DFT results

| Formula | Space group | System | Theory | E_surf [J m⁻²] |
|---|---|---|---|---|
| KNa₃Ge₁₂P₁₂ | P4/m, no. 83 | (100) surface plane | r2SCAN+rVV10 | 0.2 |
| Eu₂Pd₃Ag₁₄ | R3̄m, no. 166 | (213̄1) surface plane | r2SCAN | 1.0 |